substrate-free ZrO2 film 4 cation layers thick, cut parallel to the (-111) plane of the monoclinic P21/c crystal, bare surfaces / r2SCAN+rVV10 (remark: this method missed its lab check) / interlayer relaxation between cation layers 1 and 2 relative to the bulk (numbered from the surface, averaged over both faces): 0.6 % / interlayer relaxation between cation layers 2 and 3 relative to the bulk (numbered from the surface, averaged over both faces): 0.3 %
N(CH3)3 adsorbed on Rh(111) with a precoverage of 9.9 AlCl nm⁻², supercell area of 1.01 nm² / rev-vdW-DF2 (remark: this method missed its lab check on clean surfaces) / adsorption energy, with more negative values meaning stronger binding: -0.38 eV